Relaxed structures from a DFT study of Mo on Si's site at the Si core of the Frank partial of vacancy type in SiC (P63mc)

They can include metastable forms and reference structures, such as a clean host or a free molecule. Learned potentials proposed many of the starting structures, and made any amorphous part.

The defect in the dipole's cell (C360MoSi359, charge +2), relaxed in r2SCAN:
720
Lattice="15.9459 -19.0004 0.0069 16.0182 19.0004 0.1043 0 0 12.3107" pbc="T T T"
C 15.933 -9.076 0.032
Si 19.471 -8.434 0.047
C 21.251 -8.991 0.052
Si 24.796 -8.039 0.066
C 14.194 -6.492 0.05
C 19.479 -6.543 0.069
Si 15.978 -5.932 0.066
Si 21.231 -5.867 0.069
C 16.03 -4.06 0.1
C 21.249 -3.995 0.088
C 10.71 -3.71 0.066
Si 17.789 -3.438 0.103
Si 12.548 -3.337 0.1
C 17.872 -1.563 0.138
Si 21.332 -0.913 0.123
C 8.989 2.865 0.118
C 19.475 3.428 0.14
Si 21.219 4.011 0.119
Si 16.022 4.061 0.144
C 10.687 5.606 0.114
Si 7.117 5.748 0.066
C 16.006 5.933 0.118
C 21.266 5.861 0.098
Si 12.454 6.375 0.116
Si 17.762 6.578 0.109
C 7.125 7.658 0.065
C 12.465 8.256 0.095
C 17.766 8.468 0.088
Si 10.657 8.681 0.086
Si 15.988 9.08 0.089
C 10.66 10.568 0.067
C 12.692 -1.512 0.181
Si 10.981 -0.87 0.232
Si 16.127 -0.935 0.151
C 16.119 0.931 0.178
C 21.244 0.918 0.248
Si 14.382 1.551 0.198
Si 19.505 1.561 0.191
C 14.288 3.411 0.157
Si 10.731 3.746 0.151
C 11.044 0.918 0.29
Si 9.223 1.024 0.396
Si 6.359 0.232 1.223
C 4.495 -0.356 1.348
C 25.248 0.461 1.319
C 7.999 -3.318 1.407
C 2.63 -2.901 1.448
Si 4.461 -2.304 1.42
Si 0.802 0.326 1.431
C 16.785 -16.752 1.474
C 18.617 -14.198 1.521
C 13.227 -14.047 1.505
Si 15.032 -13.489 1.517
Si 20.407 -13.516 1.548
C 15.036 -11.574 1.544
C 9.724 -11.116 1.521
Si 13.279 -10.832 1.538
C 7.943 -8.391 1.503
Si 11.511 -8.152 1.54
C 6.165 -5.674 1.478
Si 7.97 -5.223 1.463
Si 24.204 -1.14 1.486
C 30.898 -0.306 1.549
Si 27.238 0.545 1.511
C 6.35 2.287 1.48
Si 2.67 2.88 1.472
C 20.4 -11.584 1.574
Si 18.607 -10.995 1.562
C 18.597 -9.093 1.581
C 13.261 -8.94 1.557
C 23.923 -8.74 1.602
Si 16.828 -8.457 1.577
Si 22.117 -8.302 1.595
C 16.844 -6.567 1.602
C 22.118 -6.425 1.608
C 11.518 -6.27 1.557
Si 18.607 -5.936 1.61
Si 13.337 -5.834 1.591
Si 23.862 -5.703 1.602
C 18.648 -4.06 1.637
C 13.398 -3.985 1.635
C 23.844 -3.858 1.599
Si 15.179 -3.419 1.644
Si 20.391 -3.402 1.632
Si 9.818 -3.011 1.608
Si 25.518 -2.984 1.586
C 29.114 -2.933 1.575
C 27.367 2.508 1.567
Si 29.202 3.026 1.58
Si 8.038 3.308 1.631
Si 23.841 3.774 1.558
C 8.028 5.221 1.617
C 23.923 5.619 1.597
Si 25.741 5.987 1.6
Si 9.775 6.098 1.645
Si 20.404 6.518 1.637
C 9.794 7.985 1.627
Si 7.98 8.376 1.605
C 15.121 8.425 1.632
C 20.414 8.395 1.621
Si 23.991 8.722 1.612
Si 13.326 8.941 1.63
Si 18.651 9.082 1.623
C 13.318 10.843 1.609
C 18.641 10.979 1.607
Si 11.511 11.296 1.603
Si 22.201 11.418 1.603
Si 16.858 11.635 1.605
C 11.497 13.217 1.592
C 16.842 13.557 1.586
Si 13.224 14.083 1.586
Si 18.641 14.175 1.579
Si 14.982 16.752 1.562
C 15.278 -1.554 1.69
C 20.494 -1.539 1.669
Si 13.548 -0.915 1.718
Si 18.72 -0.934 1.681
C 13.568 0.927 1.75
C 18.679 0.931 1.723
Si 16.94 1.566 1.715
C 11.677 3.322 1.702
C 16.886 3.441 1.686
C 22.06 3.371 1.659
Si 13.405 3.991 1.692
Si 18.624 4.067 1.676
C 13.369 5.843 1.66
C 18.634 5.937 1.651
Si 15.12 6.539 1.654
C 9.951 -1.18 1.8
Si 11.826 1.507 1.804
Si 22.078 1.536 1.8
C 8.765 -0.069 2.044
C 7.284 -0.559 2.611
Si 7.182 -2.509 2.901
Si 3.573 0.307 2.92
C 14.045 -16.693 3.013
Si 15.885 -16.095 3.019
Si 12.371 -13.324 3.049
Si 8.845 -7.85 3.041
C 8.832 -5.952 3.02
Si 5.314 -4.946 3.009
C 5.347 -3.002 2.969
C 1.723 -0.324 2.96
Mo 24.491 1.051 3.007
C 3.589 2.239 3.002
Si 5.407 2.91 3.027
C 15.912 -14.173 3.05
Si 17.715 -13.554 3.064
C 17.715 -11.635 3.094
C 12.366 -11.409 3.072
Si 15.94 -10.97 3.088
Si 21.263 -10.882 3.121
Si 10.629 -10.577 3.062
C 15.934 -9.075 3.108
C 21.252 -8.989 3.129
C 10.596 -8.688 3.072
Si 14.176 -8.371 3.101
Si 19.473 -8.431 3.125
Si 24.796 -8.038 3.141
C 14.195 -6.492 3.127
C 19.484 -6.536 3.146
C 24.797 -6.156 3.139
Si 15.979 -5.931 3.143
Si 21.238 -5.859 3.149
Si 10.66 -5.573 3.095
Si 26.525 -5.276 3.136
C 10.709 -3.71 3.143
Si 23.001 -3.307 3.141
C 26.497 -3.323 3.129
Si 28.177 -2.341 3.111
C 23.215 -1.287 3.129
C 28.07 -0.27 3.068
Si 29.991 0.36 3.088
C 24.615 3.021 3.12
Si 26.56 3.262 3.123
C 5.383 4.874 3.08
C 26.566 5.193 3.143
Si 7.117 5.748 3.143
Si 23.066 6.325 3.144
C 7.125 7.659 3.142
C 23.075 8.196 3.149
C 10.66 10.569 3.144
C 21.304 10.847 3.144
C 15.974 10.983 3.148
Si 14.175 11.551 3.144
Si 19.538 11.589 3.142
C 14.149 13.494 3.127
C 19.529 13.508 3.122
Si 15.934 14.187 3.122
C 15.907 16.118 3.103
Si 17.735 16.751 3.089
C 16.031 -4.059 3.177
C 21.265 -3.972 3.167
Si 17.791 -3.437 3.181
Si 12.547 -3.337 3.178
C 17.875 -1.562 3.217
Si 16.128 -0.934 3.23
Si 21.337 -0.897 3.209
C 8.988 2.865 3.196
C 14.29 3.411 3.235
C 19.477 3.43 3.219
Si 10.731 3.746 3.229
Si 21.226 4.003 3.208
Si 16.023 4.06 3.223
C 10.686 5.607 3.192
C 16.006 5.933 3.196
C 21.269 5.854 3.178
Si 12.454 6.376 3.194
Si 17.763 6.577 3.188
C 12.465 8.256 3.173
C 17.766 8.467 3.166
Si 10.657 8.682 3.164
Si 21.318 8.96 3.156
Si 15.988 9.08 3.167
C 12.692 -1.512 3.259
Si 10.98 -0.87 3.309
C 16.124 0.931 3.261
C 21.236 0.928 3.315
Si 14.384 1.552 3.279
Si 19.497 1.567 3.267
C 11.044 0.918 3.368
Si 9.223 1.024 3.474
Si 6.359 0.232 4.301
C 4.495 -0.356 4.425
Si 7.97 -5.223 4.54
C 7.999 -3.318 4.484
C 2.63 -2.9 4.526
Si 4.461 -2.304 4.498
Si 0.804 0.326 4.51
Si 2.671 2.88 4.549
C 16.787 -16.752 4.552
C 18.618 -14.198 4.599
C 13.228 -14.047 4.584
Si 15.033 -13.489 4.593
Si 20.408 -13.516 4.626
C 15.036 -11.573 4.62
C 9.725 -11.114 4.598
Si 18.607 -10.994 4.639
Si 13.279 -10.833 4.614
C 13.261 -8.941 4.63
C 7.943 -8.39 4.58
Si 11.511 -8.152 4.616
C 11.518 -6.27 4.633
C 6.165 -5.674 4.555
C 30.904 -0.306 4.629
Si 27.286 0.518 4.626
C 6.35 2.287 4.557
Si 14.985 16.753 4.641
C 20.4 -11.584 4.651
C 18.598 -9.092 4.657
C 23.923 -8.74 4.678
Si 16.828 -8.457 4.653
Si 22.116 -8.302 4.672
C 16.845 -6.566 4.678
C 22.118 -6.426 4.685
Si 18.608 -5.935 4.689
Si 13.337 -5.835 4.667
Si 23.862 -5.706 4.677
C 18.65 -4.059 4.713
C 13.397 -3.985 4.712
C 23.846 -3.864 4.678
Si 15.179 -3.419 4.722
Si 20.394 -3.399 4.717
Si 9.817 -3.011 4.685
Si 25.523 -2.998 4.68
C 29.117 -2.934 4.654
C 20.502 -1.535 4.748
Si 24.235 -1.144 4.725
C 25.378 0.354 4.656
C 27.373 2.5 4.662
Si 29.206 3.026 4.666
Si 8.038 3.308 4.709
Si 23.845 3.799 4.694
C 8.028 5.221 4.695
C 23.924 5.634 4.68
C 13.368 5.843 4.737
C 18.636 5.936 4.73
Si 25.743 5.991 4.69
Si 9.774 6.098 4.723
Si 15.12 6.539 4.732
Si 20.406 6.516 4.718
C 9.794 7.985 4.705
Si 7.98 8.376 4.683
C 15.121 8.425 4.71
C 20.415 8.393 4.698
Si 23.991 8.723 4.688
Si 13.326 8.941 4.708
Si 18.651 9.082 4.701
C 13.318 10.844 4.687
C 18.641 10.978 4.684
Si 11.511 11.296 4.681
Si 22.201 11.418 4.68
Si 16.858 11.635 4.683
C 11.497 13.219 4.669
C 16.842 13.557 4.664
Si 13.225 14.083 4.664
Si 18.641 14.175 4.656
C 15.278 -1.554 4.767
Si 13.547 -0.916 4.795
Si 18.727 -0.934 4.759
C 13.567 0.926 4.828
C 18.698 0.931 4.81
Si 22.143 1.525 4.847
Si 16.951 1.566 4.799
C 11.677 3.322 4.78
C 16.891 3.441 4.765
C 22.072 3.363 4.753
Si 13.405 3.991 4.77
Si 18.629 4.065 4.759
C 9.95 -1.18 4.877
Si 11.826 1.507 4.881
C 8.765 -0.069 5.122
C 7.284 -0.559 5.688
C 5.347 -3.002 6.047
Si 7.182 -2.509 5.978
C 1.724 -0.323 6.039
Si 3.573 0.307 5.998
C 14.048 -16.694 6.094
Si 15.885 -16.095 6.098
C 15.913 -14.172 6.127
Si 17.715 -13.554 6.141
Si 12.381 -13.303 6.129
Si 10.634 -10.573 6.14
C 10.597 -8.684 6.148
Si 8.845 -7.849 6.119
C 8.832 -5.952 6.097
Si 5.314 -4.945 6.087
Si 24.562 1.252 6.056
C 3.589 2.239 6.08
Si 5.407 2.91 6.105
C 17.715 -11.635 6.17
C 12.377 -11.394 6.151
Si 15.941 -10.97 6.165
Si 21.263 -10.883 6.198
C 15.934 -9.075 6.185
C 21.251 -8.991 6.205
Si 14.175 -8.371 6.177
Si 19.471 -8.434 6.203
Si 24.796 -8.039 6.217
C 14.194 -6.492 6.203
C 19.48 -6.543 6.224
C 24.798 -6.159 6.214
Si 15.979 -5.932 6.22
Si 21.232 -5.866 6.229
Si 10.66 -5.573 6.172
Si 26.527 -5.276 6.218
C 21.253 -3.994 6.246
C 10.709 -3.71 6.22
Si 22.985 -3.324 6.231
C 26.504 -3.336 6.215
Si 28.181 -2.343 6.195
C 23.151 -1.418 6.225
C 28.107 -0.278 6.166
Si 29.997 0.355 6.176
C 24.683 3.072 6.2
Si 26.554 3.319 6.213
C 5.383 4.874 6.157
C 26.593 5.232 6.222
Si 7.117 5.748 6.221
Si 23.065 6.336 6.228
C 7.125 7.658 6.219
C 23.074 8.204 6.227
C 17.766 8.467 6.244
Si 10.657 8.682 6.242
Si 21.317 8.962 6.233
Si 15.988 9.08 6.245
C 10.66 10.568 6.221
C 21.303 10.849 6.221
C 15.974 10.983 6.225
Si 14.175 11.551 6.222
Si 19.537 11.59 6.22
C 14.149 13.494 6.205
C 19.529 13.509 6.199
Si 15.933 14.187 6.2
C 15.907 16.118 6.182
Si 17.735 16.751 6.167
C 16.031 -4.06 6.254
Si 17.791 -3.438 6.259
Si 12.547 -3.338 6.255
C 17.875 -1.563 6.292
C 12.691 -1.512 6.336
Si 16.129 -0.935 6.306
Si 21.356 -0.911 6.298
C 16.125 0.93 6.337
Si 19.549 1.562 6.348
C 8.988 2.865 6.274
C 14.291 3.411 6.312
C 19.487 3.426 6.299
Si 10.731 3.746 6.306
Si 21.234 4.001 6.298
Si 16.024 4.06 6.301
C 10.686 5.606 6.269
C 16.006 5.932 6.274
C 21.271 5.854 6.258
Si 12.453 6.376 6.271
Si 17.763 6.577 6.266
C 12.465 8.256 6.251
Si 10.98 -0.87 6.387
C 11.043 0.918 6.445
C 21.321 0.925 6.401
Si 14.385 1.551 6.356
Si 9.222 1.024 6.551
Si 6.358 0.232 7.379
C 4.495 -0.356 7.503
C 16.787 -16.752 7.631
C 6.165 -5.673 7.633
Si 7.97 -5.223 7.618
C 7.999 -3.318 7.562
C 2.63 -2.9 7.604
Si 4.461 -2.304 7.576
Si 0.804 0.325 7.59
C 25.294 0.441 7.595
C 6.35 2.287 7.635
Si 2.67 2.88 7.627
C 18.618 -14.198 7.676
C 13.232 -14.041 7.661
Si 15.034 -13.487 7.671
Si 20.407 -13.516 7.703
C 15.039 -11.571 7.698
C 20.4 -11.585 7.729
C 9.728 -11.102 7.676
Si 18.607 -10.995 7.717
Si 13.284 -10.825 7.693
C 18.597 -9.094 7.735
C 13.263 -8.935 7.709
Si 16.827 -8.458 7.731
C 7.943 -8.387 7.658
Si 11.511 -8.15 7.694
C 11.518 -6.269 7.711
Si 13.337 -5.835 7.744
C 29.118 -2.937 7.736
Si 24.236 -1.117 7.736
C 30.909 -0.307 7.712
Si 27.225 0.524 7.68
C 27.371 2.514 7.735
Si 29.199 3.028 7.742
C 11.498 13.214 7.749
C 16.842 13.557 7.742
Si 13.224 14.082 7.743
Si 18.641 14.175 7.734
Si 14.984 16.752 7.721
C 23.924 -8.742 7.756
Si 22.116 -8.306 7.75
C 16.843 -6.568 7.756
C 22.117 -6.434 7.763
Si 18.606 -5.937 7.766
Si 23.864 -5.716 7.759
C 18.645 -4.061 7.791
C 13.397 -3.986 7.789
C 23.847 -3.89 7.758
Si 15.179 -3.419 7.799
Si 20.39 -3.403 7.792
Si 9.818 -3.011 7.763
Si 25.505 -2.986 7.756
C 15.277 -1.555 7.843
C 20.49 -1.537 7.824
Si 18.726 -0.935 7.835
Si 8.038 3.308 7.787
C 16.892 3.44 7.841
C 22.085 3.365 7.836
Si 23.866 3.811 7.759
Si 13.405 3.991 7.846
Si 18.631 4.062 7.836
C 8.028 5.22 7.773
C 23.929 5.648 7.752
C 13.368 5.843 7.814
C 18.636 5.935 7.807
Si 25.75 6.006 7.766
Si 9.775 6.097 7.8
Si 15.12 6.539 7.809
Si 20.406 6.518 7.795
C 9.795 7.984 7.783
Si 7.98 8.375 7.76
C 15.121 8.425 7.787
C 20.415 8.395 7.775
Si 23.992 8.728 7.767
Si 13.327 8.941 7.785
Si 18.651 9.083 7.779
C 13.319 10.842 7.764
C 18.641 10.979 7.762
Si 11.511 11.295 7.759
Si 22.201 11.419 7.758
Si 16.858 11.635 7.76
Si 13.547 -0.916 7.872
C 13.567 0.926 7.904
C 18.708 0.93 7.877
Si 16.958 1.565 7.869
C 11.677 3.322 7.857
C 9.951 -1.18 7.955
Si 11.826 1.507 7.958
Si 22.171 1.525 8.005
C 8.765 -0.069 8.199
C 7.284 -0.559 8.766
Si 24.477 1.282 9.034
C 5.347 -3.002 9.125
Si 7.182 -2.509 9.056
C 1.724 -0.324 9.118
Si 3.573 0.307 9.077
C 14.044 -16.693 9.17
Si 15.881 -16.096 9.175
C 15.913 -14.172 9.206
Si 17.715 -13.554 9.219
Si 12.383 -13.297 9.204
C 17.716 -11.636 9.249
C 12.381 -11.388 9.228
Si 15.942 -10.969 9.243
Si 10.636 -10.568 9.218
C 10.598 -8.681 9.227
Si 8.845 -7.848 9.197
C 8.832 -5.951 9.175
Si 5.314 -4.945 9.164
C 28.074 -0.274 9.228
Si 29.978 0.356 9.247
C 3.589 2.239 9.158
Si 5.407 2.91 9.183
C 5.382 4.874 9.235
Si 17.735 16.751 9.246
Si 21.263 -10.884 9.277
C 15.933 -9.075 9.263
C 21.251 -8.993 9.284
Si 14.176 -8.369 9.256
Si 19.471 -8.435 9.28
Si 24.798 -8.043 9.297
C 14.194 -6.491 9.282
C 19.479 -6.545 9.302
C 24.801 -6.168 9.295
Si 15.978 -5.932 9.298
Si 21.231 -5.867 9.305
Si 10.66 -5.573 9.25
Si 26.524 -5.275 9.294
C 16.029 -4.06 9.332
C 21.251 -3.996 9.322
C 10.71 -3.71 9.298
Si 17.788 -3.438 9.335
Si 12.548 -3.338 9.333
Si 22.986 -3.321 9.294
C 26.498 -3.339 9.29
Si 28.169 -2.34 9.269
C 23.15 -1.42 9.276
C 24.694 3.097 9.267
Si 26.546 3.328 9.28
C 26.599 5.244 9.297
C 10.687 5.606 9.347
Si 7.117 5.748 9.299
C 21.27 5.858 9.334
Si 23.066 6.339 9.3
Si 12.454 6.375 9.349
Si 17.762 6.577 9.342
C 7.126 7.658 9.297
C 23.074 8.207 9.304
C 12.466 8.255 9.328
C 17.766 8.467 9.321
Si 10.658 8.68 9.319
Si 21.317 8.964 9.31
Si 15.988 9.08 9.322
C 10.662 10.564 9.3
C 21.303 10.85 9.299
C 15.974 10.983 9.303
Si 14.175 11.55 9.3
Si 19.537 11.59 9.297
C 14.149 13.493 9.284
C 19.529 13.509 9.277
Si 15.933 14.187 9.279
C 15.908 16.117 9.261
C 17.87 -1.563 9.368
C 12.692 -1.512 9.413
Si 16.127 -0.935 9.382
Si 21.35 -0.913 9.37
C 16.126 0.931 9.408
Si 14.386 1.551 9.43
Si 19.529 1.558 9.43
C 8.988 2.865 9.351
C 14.289 3.411 9.389
C 19.485 3.426 9.377
Si 10.731 3.746 9.384
Si 21.233 4.003 9.367
Si 16.023 4.06 9.376
C 16.006 5.932 9.35
Si 10.98 -0.87 9.464
C 11.043 0.918 9.522
C 21.27 0.918 9.497
Si 9.223 1.024 9.629
Si 6.359 0.232 10.456
C 7.999 -3.318 10.64
C 4.496 -0.356 10.581
C 25.257 0.455 10.606
C 16.785 -16.752 10.707
C 13.231 -14.042 10.738
Si 15.033 -13.488 10.749
C 7.943 -8.388 10.736
C 6.165 -5.673 10.711
Si 7.97 -5.223 10.696
C 2.631 -2.901 10.682
Si 4.461 -2.304 10.654
Si 0.8 0.325 10.666
Si 27.191 0.532 10.735
C 6.35 2.287 10.713
Si 2.67 2.88 10.705
C 18.617 -14.198 10.755
Si 20.407 -13.516 10.781
C 15.039 -11.572 10.777
C 20.4 -11.585 10.807
C 9.728 -11.102 10.753
Si 18.606 -10.995 10.795
Si 13.284 -10.824 10.771
C 18.596 -9.095 10.813
C 13.263 -8.935 10.789
C 23.923 -8.742 10.835
Si 16.827 -8.458 10.809
Si 22.116 -8.306 10.828
Si 11.511 -8.15 10.773
C 16.842 -6.568 10.834
C 22.116 -6.433 10.841
C 11.518 -6.269 10.79
Si 18.605 -5.938 10.843
Si 13.337 -5.835 10.823
Si 23.864 -5.715 10.833
C 23.845 -3.889 10.831
Si 9.818 -3.011 10.841
Si 25.501 -2.982 10.827
C 29.114 -2.934 10.81
Si 24.228 -1.112 10.773
C 30.898 -0.308 10.785
C 27.364 2.516 10.808
Si 29.193 3.027 10.815
Si 23.864 3.814 10.813
C 23.928 5.65 10.827
Si 25.751 6.006 10.838
Si 7.98 8.375 10.839
Si 23.992 8.726 10.845
C 13.319 10.842 10.842
C 18.64 10.979 10.84
Si 11.511 11.294 10.836
Si 22.201 11.419 10.836
Si 16.858 11.635 10.838
C 11.498 13.214 10.826
C 16.842 13.557 10.82
Si 13.222 14.083 10.82
Si 18.641 14.175 10.812
Si 14.98 16.752 10.797
C 18.643 -4.063 10.868
C 13.397 -3.985 10.868
Si 15.179 -3.419 10.877
Si 20.386 -3.406 10.865
C 15.278 -1.554 10.921
C 20.48 -1.543 10.897
Si 13.548 -0.916 10.95
Si 18.718 -0.936 10.909
Si 16.945 1.566 10.947
Si 8.038 3.308 10.864
C 11.677 3.322 10.935
C 16.886 3.441 10.918
C 22.079 3.371 10.908
Si 13.405 3.991 10.924
Si 18.625 4.064 10.908
C 8.028 5.22 10.85
C 13.369 5.843 10.892
C 18.634 5.937 10.883
Si 9.775 6.097 10.878
Si 15.12 6.539 10.886
Si 20.404 6.521 10.868
C 9.795 7.983 10.861
C 15.121 8.425 10.865
C 20.414 8.397 10.852
Si 13.327 8.94 10.863
Si 18.651 9.083 10.856
C 9.951 -1.18 11.033
C 13.568 0.926 10.98
C 18.685 0.929 10.956
Si 11.826 1.507 11.035
Si 22.135 1.529 11.068
C 8.766 -0.069 11.277
C 7.284 -0.559 11.844
Si 24.422 1.29 12.028
Si 7.183 -2.509 12.134
C 14.043 -16.694 12.245
Si 5.314 -4.945 12.242
C 5.347 -3.002 12.203
C 1.723 -0.324 12.193
Si 3.573 0.307 12.153
C 3.588 2.239 12.235
Si 15.882 -16.096 12.251
C 15.911 -14.173 12.284
Si 17.714 -13.554 12.297
Si 12.38 -13.301 12.279
C 17.715 -11.635 12.327
C 12.378 -11.392 12.304
Si 15.94 -10.97 12.321
Si 10.634 -10.573 12.296
C 10.597 -8.685 12.306
Si 14.175 -8.371 12.335
Si 8.845 -7.849 12.275
C 8.832 -5.952 12.253
Si 10.66 -5.573 12.328
Si 28.168 -2.342 12.343
C 23.129 -1.417 12.326
C 28.053 -0.274 12.297
Si 29.978 0.358 12.32
Si 5.407 2.91 12.26
C 24.69 3.086 12.33
Si 26.54 3.323 12.345
C 5.383 4.874 12.313
C 15.906 16.117 12.336
Si 17.734 16.751 12.323
Si 21.263 -10.883 12.355
C 24.797 -6.158 12.376
Si 26.525 -5.277 12.369
Si 22.978 -3.321 12.356
C 26.498 -3.338 12.362
C 26.596 5.236 12.373
Si 23.066 6.33 12.375
C 23.075 8.2 12.383
Si 21.318 8.961 12.389
C 21.303 10.848 12.377
C 15.973 10.983 12.381
Si 14.175 11.55 12.377
Si 19.537 11.589 12.375
C 14.149 13.494 12.361
C 19.529 13.508 12.355
Si 15.933 14.187 12.356
